Calculated properties

adsorbate-free Co (0001) facet, F atom (bonded to 3 Co of the surface) of the adsorbed product of the step WF6 → WF5* + F*, coverage 1.19 per nm² / PBEsol ΔSCF on r2SCAN+rVV10 geometries (remark: not checked against measurements; the product may have lower forms) / core-level F 1s binding-energy shift (relative to F bonded to W in gaseous WF6, after adding the adsorbate-free surface's work function): -4.38 eV
cubic indium oxide, Mg atom occupying an In lattice site neighboring a N atom occupying an O lattice site (Mg_{In}–N_{O}), charge +2, C1 symmetry, local vibrational mode: the highest of 2, mainly a stretch of O-N / DFT (r2SCAN) / share of the mode's kinetic energy (on the defect's N): 0.54 / share of the mode's kinetic energy (on an O 1.26 Å from the defect's N): 0.46 / angle of the motion from a ⟨110⟩ direction (for the defect's N): 6 degrees
4H-SiC(0001) with a monolayer of H bonded atop the surface Si atoms, one per Si, reaction Si-H* + InMe3 → Si-InMe2* + CH4 (ligand exchange on a hydrogen-ended surface), 0.98 nm² cell / r2SCAN+rVV10 (remark: on the hexagonally stacked one of this polytype's two terraces) / zero-point correction to the activation barrier (from the adsorbed state): -0.04 eV / zero-point correction to the transition-state energy (relative to the separated reactants): -0.01 eV / zero-point correction to the adsorption energy before reaction: 0.04 eV / zero-point correction to the reaction energy (from the separated reactants to the separated products): 0.08 eV
HfZrO4 (Pc), Ga on Hf's site next to Sc on Hf's site, polar orthorhombic phase, Hf and Zr in alternate (001) planes, charge -1, spin 1/2, about C1 symmetry, nucleus: Sc with 7 O at 2.05 to 2.41 Å, part of the defect, 2.41 Å from the atom with the most spin / PBEsol on HSE06 geometries (remark: this charge is never the stable one) / net spin on the atom (in its Voronoi cell): -0.007 electrons
orthorhombic titanium disilicide (Fddd), Cr atom occupying a Si lattice site (Cr_{Si}) / optB86b-vdW on r2SCAN geometries / magnetic moment of Cr: 1.26 μB
x = 1.5 composition of a-SiOₓ modeled by Si44O66, reaction Si-O + H2 → Si-H + H-O of one molecule with one Si-O bond, at one 1.65 Å bond picked for a low product, with the attacked Si bonded to 2 O and 2 Si, and the leaving O to 2 Si at an angle of 153° to the bond, in the product / r2SCAN+rVV10 (remark: the glass is a bond-switching model) / Bader charge of the attacked Si: 1.65 e / Bader charge of the leaving O: -1.46 e / Bader charge of the molecule's attacking H: -0.63 e / Bader charge of the transferred H: 0.65 e
isolated Ni adatom on Pt(111) under 1.5% biaxial tensile strain / transition-state theory on RPBE with PBEsol's prefactor (remark: not checked against measurements) / rate per path of hopping in the easiest direction (25 °C): 8.3e+08 s⁻¹ / rate per path of hopping in the easiest direction (100 °C): 4.5e+09 s⁻¹ / rate per path of hopping in the easiest direction (250 °C): 3e+10 s⁻¹ / rate per path of hopping in the easiest direction (400 °C): 8.8e+10 s⁻¹
tricarbonyl(1,3-cyclohexadiene)ruthenium adsorbed on Mo(110), with half a layer of O in threefold hollows (2×1), coverage 0.89 per nm², intact / vdW-DF2 (remark: not checked against measurements; a bond of the surface opens) / adsorption energy (negative if bound): -0.60 eV
oxidative attack of H2O2 on the Si–Ge bond of the SiF3–Ge(GeH3)3 cluster model of SiGe in water, 3 further explicit waters, etchant at 1 mol/L, multistep oxidation / LC-ωPBE-D3(BJ)/SMD//B3LYP-D4 (remark: this method missed its lab check; the change with temperature is unreliable; ωB97M-V's barriers for Ge and SiGe are far above those from measured etch rates) / log10 of the Eyring rate per bond in s⁻¹ (80 °C, 1 mol/L of etchant): -1.7
baddeleyite-type hafnium oxide, Sr atom occupying a Hf lattice site neighboring an O vacancy (Sr_{Hf}–V_{O}), on the O site with 3 Hf neighbours at a mean 2.08 Å, net spin 0 μB at charge 0 and 1 μB at charge -1 / hybrid DFT (HSE06) (remark: the host also self-traps holes; such barriers missed their lab check, and real ones can be far lower) / classical capture barrier from the configuration-coordinate curves (hole capture at charge -1): 2.46 eV / Marcus capture barrier (hole capture at charge -1): 1.73 eV
α-Al2O3(0001) (hydroxylated, bridging OH: 15.3 nm⁻²), band of the bend of CH bonded to two C and Ru (mixed with the wag of CH2 bonded to two C; the 3rd highest in wavenumber of 7 such; one mode per cell) at the reacting site after the step Ru(chd)(CO)3 → Ru(chd)(CO)2* + CO (chd = 1,3-cyclohexadiene), 1.4 nm² cell / r2SCAN+rVV10 (remark: such values missed their lab check in r2SCAN+rVV10; the product may have lower forms) / harmonic wavenumber: 1173 cm-1 / harmonic wavenumber with D in place of H: 845 cm-1
partially F-terminated AlN(0001) (three F to every four top Al atoms), C atom (bonded to 3 H and In; C-In 2.14 Å) of intact adsorbed InMe3, coverage 1.00 per nm² / PBEsol ΔSCF on r2SCAN+rVV10 geometries (remark: its lab check passed, but had no case like this; the slab has an unscreened polarization field; partly dissociated, with a bond stretched by over 18%; the slab's own field lowers the top's lines by roughly 0.55 eV against the substrate's; at best metastable, as a reacted form is lower; a bond of the surface opens) / core-level C 1s binding energy (from the vacuum level of the adsorbate-free surface, calibrated to one measured line): 290.85 eV
2-QL In2S3 film (α-In2Se3 prototype) with AbBcA–BaCcB stacking and an octahedral–octahedral interface, at +2% biaxial strain, sites lettered from the bottom, anions in capitals / rev-vdW-DF2 (remark: not checked against measurements) / interlayer spacing between the facing atomic planes: 2.842 Å / electrostatic potential step (vacuum above minus below): 4.0 mV / interlayer shear mode of rigid layers: 16.5 cm-1 / interlayer breathing mode of rigid layers: 26.4 cm-1 / mean electrostatic potential at the upper layer's atoms minus the lower's: 4.3 mV
OH-terminated α-cristobalite SiO2(101) with 4.9 single Si-OH groups per nm², band of the C-C stretch of CH3 bonded to C (mixed with the Si-O stretch of O bonded to C and Si; O-C stretch of CH2 bonded to C and O; one mode per cell) at the reacting site after the step O-H* + SiMe3(OEt) → O-SiMe2(OEt)* + CH4, 1.6 nm² cell / rev-vdW-DF2 (remark: the product may have lower forms) / mean length of the stretching bonds: 1.513 Å
diamond cubic Si (Fd-3m), Ge on Si's site next to S on Si's site, net spin 0 μB at charge +2 and 1 μB at charge +1 / hybrid DFT (HSE06) / transition level above valence band (+2/+1): 0.51 eV / transition level below conduction band (+2/+1): 0.63 eV
hydroxylated hexagonal La2O3(0001), with 10.0 OH per nm², N atom (in C6H18N3Ta; bonded to 2 C and Ta; N-C 1.44 Å, N-Ta 2.08 Å; one of 2 alike) of the adsorbed product of the step O-H* + O-Ta(NMe2)4* → (O)2Ta(NMe2)3* + HNMe2 (earlier: Ta(NMe2)5 binds at O-H and loses NMe2 as HNMe2), coverage 0.83 per nm² / r2SCAN ΔSCF on r2SCAN+rVV10 geometries (remark: not checked against measurements; one of several forms of this termination; the surface is metastable, as it has a lower form; the product may have lower forms) / initial-state part of the N 1s shift (relative to N bonded to 2 C and Ta in gaseous Ta(NMe2)5, a mean over 5 such atoms): -1.38 eV
an intermediate of the gas-phase insertion HfF4 + SiF2 → Hf(SiF3)F3, singlet, with both the old and the new bonds / ωB97M-V//ωB97X-D3(BJ) (remark: not checked against measurements) / enthalpy at 298 K relative to the separated reactants: -89.1 kJ/mol
dissociation of adsorbed CH2CC into adsorbed CH2 and C2 on the Al-terminated Ni2Al3(10-11) surface / r2SCAN+rVV10//rev-vdW-DF2 (remark: not checked against measurements) / reaction energy (each species adsorbed separately): 0.35 eV
2L MoSSe (SeMoS–SMoSe, AbA BcB stacking), under a vertical pressure of 2 GPa, sites lettered from the bottom, anions in capitals / rev-vdW-DF2 with spin-orbit coupling (remark: not checked against measurements) / valence band maximum relative to the vacuum above (at Γ): -4.715 eV / share of the valence band maximum on layer 1 from the bottom: 47 % / share of the valence band maximum on layer 2 from the bottom: 53 % / conduction band minimum relative to the vacuum above (at 0.55 of the way from Γ to K): -4.000 eV / share of the conduction band minimum on layer 1 from the bottom: 68 % / share of the conduction band minimum on layer 2 from the bottom: 32 %
zinc-blende ZnS (F-43m), Al on Zn's site next to a vacancy of Zn, charge -1, Cs symmetry, atom: the defect's Al, with 4 S as neighbours / DFT (r2SCAN) (remark: the defect has a further local mode, which wasn't calculated) / single-atom (Einstein) wavenumber (stiffest axis, with all other atoms held): 387 cm-1 / single-atom (Einstein) wavenumber (middle axis, with all other atoms held): 339 cm-1 / single-atom (Einstein) wavenumber (softest axis, with all other atoms held): 334 cm-1
decomposition of surface-bound CH3CH2OH to surface-bound CH2CH2OH and H on Ru(0001) with 9.8 coadsorbed CO per nm², 1.02 nm² cell / RPBE//rev-vdW-DF2 (remark: the reactant is unbound in this method, so this means little) / activation barrier from the adsorbed reactant: 1.69 eV
gas-phase dissociation AsMe2(tBu) → AsMe(tBu) + CH3 / CCSD(T)//ωB97X-D3(BJ) (remark: not checked against measurements) / bond dissociation energy at 0 K: 2.76 eV
amorphous In-Ga oxide (In:Ga = 1:5), O atom (bonded to 3 Ga; 2.94 Å from the defect) at an O vacancy (charge 0; the missing O was bonded to 3 Ga; nearest metals Ga at 1.4 Å, Ga at 1.6 Å, Ga at 2.8 Å, Ga at 3.2 Å and Ga at 3.4 Å) / HSE06 on r2SCAN geometries (remark: such values missed their lab check; a learned potential made the glass) / quadrupole coupling C_Q of ¹⁷O: 6.09 MHz
glassy Ta2O5, reaction Ta-O + HCl → Ta-Cl + H-O of one molecule with one Ta-O bond, at one 2.01 Å bond picked for a low transition state, with the attacked Ta bonded to 5 O, and the leaving O to 3 Ta at angles of 100° and 141° to the bond / transition-state theory on r2SCAN+rVV10 (remark: not checked against measurements; a learned potential made the glass; may be several orders of magnitude too high; the search is unsure in glasses with a metal; the attacked bond doesn't fully break; no tunnelling or back reaction) / log10 of the rate constant in s⁻¹ (once the molecule is beside the bond, 25 °C): 8.6 / log10 of the rate per bond in s⁻¹ (in equilibrium with the gas at 1 bar, 25 °C): 0.0